DFT results

HSE06 gives O_i in w-AlN (uncharged) a distance from O to N (the nearest N) of 1.45 Å, a stretching force constant between O and N (the nearest N) of 26.7 eV/Å², a distance from O to Al (the nearest Al) of 1.74 Å, a stretching force constant between O and Al (the nearest Al) of 17.4 eV/Å², a distance from O to Al (the 2nd nearest Al) of 1.83 Å and a stretching force constant between O and Al (the 2nd nearest Al) of 9.9 eV/Å².